First-principles data

| compound | system | method | remark | core-level Rh 3d5/2 binding energy (from the Fermi level, calibrated to one measured line) [eV] | core-level Rh 3d5/2 binding-energy shift (relative to the substrate's own line) [eV] |
|---|---|---|---|---|---|
| bare Rh(111) | surface Rh atom (bonded to 9 Rh, and to Al of the adsorbate; level with the adsorbate-free surface's top heavy atom) beside intact adsorbed AlCl3, coverage 1.01 per nm² | PBEsol ΔSCF on r2SCAN+rVV10 geometries | its lab check passed, but had no case like this; at best metastable, as a reacted form is lower | 306.80 | -0.42 |